Calculated properties

| compound | symmetry | case | method | remark | result | measured |
|---|---|---|---|---|---|---|
| chalcopyrite InGaP2 | - | (110) slab, thickness t = 4.0 Å | HSE06@PBE | - | electron affinity 3.42 eV | - |
| Y2Sc2AlInN6 | C2 | - | PBEsol | - | volume 12.2 Å³/atom | - |
| ScGa3O6 | R-3 | - | MACE-MPA-0+D3(BJ) (machine-learned potential) | - | volume 10.8 Å³/atom | - |
| PbSiGe2 | Pmn21 | (100) surface, 4.2 Å film | PBE | - | surface energy 0.56 J/m2 | - |
| Hf3ZrN4 | Pm-3m | - | LDA | - | density of states within about 0.4 eV of the Fermi level 0.297 states/eV per atom | - |
| cobalt monoboride (CoB) | Pnma | (100) slab, thickness t = 7.6 Å | PBEsol | - | work function 4.44 eV | - |
| HfTi3O8 | P2 | Nb incorporated on the Ti sublattice (Nb_Ti) (site 2 of 3), sublattice concentration 1/6 | PBEsol | - | net spin moment of the cell 0.999 μB; largest spin moment on one atom 0.247 μB | - |
| Na4Li2CdBr8 | I4/mmm | - | PBEsol | - | electron effective mass 0.38 m_e | - |
| Ga2PSb | R-3m | (11-20) surface, 3.7 Å film | optB88-vdW | - | density of states within about 0.2 eV of the Fermi level 0.454 states/eV per atom | - |
| Al3PAs2 | I-4m2 | - | PBE+D3 | doubtful: it includes the strain energy of another functional's geometry | formation energy -0.53 eV/atom | - |
| β-BaFe2S4 | - | neutral native Ba interstitial (Ba_i), relative to the pure elements, supercell of 28 atoms | SCAN | doubtful: it includes the strain energy of another functional's geometry | formation energy -0.86 eV | - |
| layered α-lithium aluminum oxide | - | (11-20) slab, thickness t = 7.0 Å | r2SCAN+D4 | - | electron affinity 2.00 eV | - |
| Ti2TaNbRu4 | R-3m | - | r²SCAN | - | lattice constant a 4.405 Å; lattice constant c 21.62 Å | - |
| Pt2SSe3 | P2/m | sheet, 1 layer | optB88-vdW | - | ionization potential 4.96 eV | - |
| LaGe2NbO8 | I-4m2 | - | r²SCAN | doubtful | hole mass (harmonic mean over directions) 0.856 m_e | - |
| gold (Au) | Im-3m | (111) slab, thickness t = 17.8 Å | PBEsol | - | work function 5.08 eV | Au (fcc, Fm-3m): work function 5.31 eV ((111) face) |
| BiCuSeO | P4/nmm | neutral Bi vacancy defect (v_Bi), 32-atom simulation cell | r²SCAN | - | calculated widest gap near the Fermi level 0.682 eV; calculated gap between filled and empty levels 0.000 eV | undoped BiCuSeO (ZrSiCuAs type, P4/nmm): band gap 0.82 eV |
| niobium subcarbide (Nb2C) | - | (10-10) film, thickness ≈ 11 Å, W substituted for the outermost Nb | PBE | - | density of states within about 0.2 eV of the Fermi level 0.613 states/eV per atom | - |
| Hf2ZrCN2 | I4mm | (110) slab, thickness t = 6.8 Å | r²SCAN | - | density of states within about 0.2 eV of the Fermi level 0.216 states/eV per atom | - |
| MgLaGa | P31m | neutral Ga vacancy (next to 6 La and 3 Mg), 27-atom cell, from the pure elements | vdW-DF2 | doubtful: it includes the strain energy of another functional's geometry | formation energy 1.92 eV | - |
| Sn9Si7 | Cmm2 | B incorporated on the Si sublattice (B_Si) (site 4 of 4), 14.3% B substitution | PBEsol | - | lattice constant a 8.344 Å; lattice constant b 8.287 Å; lattice constant c 12.16 Å; mean distance from the doped site to its 4 nearest neighbours 2.299 Å; change in volume per atom -4.972 % | - |
| ReRu3 | P63/mmc | Cd substituting for Re, 1 in 6 | PBE | - | lattice constant a 5.491 Å; lattice constant c 4.351 Å; mean distance from the doped site to its 12 nearest neighbours 2.772 Å; change in volume per atom 1.271 % | - |
| MnP-type PdSi | Pnma | (001) surface, 12.2 Å film | PET-OMAD-S (machine-learned potential) | - | surface energy 1.68 J/m2 | - |
| InAlAsSb | R3m | (11-20) slab, thickness t = 4.3 Å | PBEsol | - | ionization potential 5.22 eV | - |